Computed values

When La$_2$Cu$_4$AuGe$_3$ in P$\bar{4}$m2, tetragonal is calculated with r2SCAN, the interband ε2 (0.5 eV) is 54, the interband ε2 (0.75 eV) is 47, the interband ε2 (1 eV) is 35, the interband ε2 (1.25 eV) is 25, the interband ε2 (1.5 eV) is 22 and the interband ε2 (2 eV) is 14.

When SrCoRuO$_5$ in C2/c, monoclinic is calculated with r²SCAN+U (remark: elastically unstable), the density is 5.29 g/cm³.

When Cs2LaNdSe4 in P2/m is calculated with r²SCAN+rVV10, the mean Bader basin volume (Cs) is 38.6 Å³, the mean Bader basin volume (La) is 22.4 Å³, the mean Bader basin volume (Nd) is 20.5 Å³ and the mean Bader basin volume (Se) is 39.9 Å³.

We ran r²SCAN+rVV10 on Ta$_2$NbTe$_2$S$_4$ in P3m1, trigonal and found that its density is 6.92 g/cm³.

We ran r2SCAN on Ni$_3$PtSi$_4$ in P2$_1$/m, monoclinic and found that its resistivity times mean free path along worst axis is 22.8 ×10⁻¹⁶ Ω m².

We ran r2SCAN on YMgAg2 in Fm-3m and found that its shear modulus is 17.7 GPa, its Young's modulus is 49.0 GPa, its Poisson ratio is 0.39, its density is 6.47 g/cm³, its hydrostatic bulk modulus is 71.4 GPa and its universal anisotropy index is 0.05.

We ran r²SCAN+rVV10 on Sr3BiN in Pm-3m and found that its distance to the next valence band is 0.00 eV.

When Rb$_2$NpS$_4$ in I4/mmm, tetragonal is calculated with r²SCAN+rVV10, the field gradient Vzz (Rb) is -0.38 ×10²¹ V/m², the field gradient's asymmetry (Rb) is 0.00, the quadrupole coupling size (Rb) is 1.23 MHz and the highest NQR line (Rb) is 0.614 MHz.